In2Ga2SSe3 (space group P3m1); PBE+D3(BJ); cell parameter a: 3.851 Å; c lattice constant: 16.26 Å; density: 5.073 g/cm^3; average nearest-neighbor distance: 2.535 Å
AuAg2In3 (space group Amm2), uniaxial [100] strain of +2%; LDA; cell parameter a: 4.494 Å; length of lattice vector b: 3.246 Å; c lattice constant: 15.93 Å; density: 10.82 g/cm^3; average nearest-neighbor distance: 2.870 Å; distance from gold to the closest atom in its first coordination shell: 2.858 Å
LaYAl2O6 (space group R32), (0001)-plane biaxial strain: -2.4%; PBEsol; cell parameter a: 5.182 Å; c lattice constant: 13.02 Å; density: 6.217 g/cm^3; average nearest-neighbor distance: 1.956 Å; distance from lanthanum to the closest atom in its first coordination shell: 2.372 Å; d_max from La to its first coordination shell: 2.372 Å
Zr4Ti2NbMoSi8 (space group Cm); PBE; cell parameter a: 10.32 Å; length of lattice vector b: 7.478 Å; c lattice constant: 8.493 Å; density: 5.555 g/cm^3; average nearest-neighbor distance: 2.540 Å; ∠(a, c) of the conventional cell: 127.2 degrees
ordered Si0.5Ge0.5 (space group P3m1); r2SCAN; cell parameter a: 3.907 Å; c lattice constant: 12.91 Å; density: 3.920 g/cm^3; average nearest-neighbor distance: 2.392 Å; minimum nearest-neighbour distance for Si: 2.369 Å
Ba2BiTaO6 (space group Fm-3m); LDA; cell parameter a: 8.496 Å; density: 8.237 g/cm^3; average nearest-neighbor distance: 2.205 Å
WMoS2Se2 (space group P-6m2); PBE+D3(BJ); cell parameter a: 3.214 Å; c lattice constant: 12.42 Å; density: 7.501 g/cm^3; average nearest-neighbor distance: 2.470 Å
FeGa2Te4 (space group P-42m), (001)-plane biaxial strain: +2%; PBEsol (remark: not the ground state); cell parameter a: 5.968 Å; c lattice constant: 5.829 Å; density: 5.645 g/cm^3; average nearest-neighbor distance: 2.589 Å; distance from iron to the closest atom in its first coordination shell: 2.560 Å; d_max from Fe to its first coordination shell: 2.560 Å
ScBiAl2O6 (space group I-42m), at a pressure of 7.5 GPa; LDA; cell parameter a: 5.075 Å; c lattice constant: 7.350 Å; density: 7.084 g/cm^3; average nearest-neighbor distance: 1.933 Å; distance from oxygen to the closest atom in its first coordination shell: 1.838 Å; d_max from O to its first coordination shell: 1.863 Å
RuCS (space group Pmn2_1), (100)-plane biaxial strain: -1.2%; PBE; cell parameter a: 2.877 Å; length of lattice vector b: 5.375 Å; c lattice constant: 4.537 Å; density: 6.871 g/cm^3; average nearest-neighbor distance: 1.851 Å; distance from sulfur to the closest atom in its first coordination shell: 1.756 Å
La2YAl3O9 (space group P4/mmm), (001)-plane biaxial strain: +0.75%; r2SCAN; cell parameter a: 3.781 Å; c lattice constant: 11.20 Å; density: 6.136 g/cm^3; average nearest-neighbor distance: 2.028 Å; distance from yttrium to the closest atom in its first coordination shell: 2.608 Å; d_max from Y to its first coordination shell: 2.674 Å
Sc5Mn4Si6 (space group Immm); PBE; cell parameter a: 3.855 Å; length of lattice vector b: 9.535 Å; c lattice constant: 13.17 Å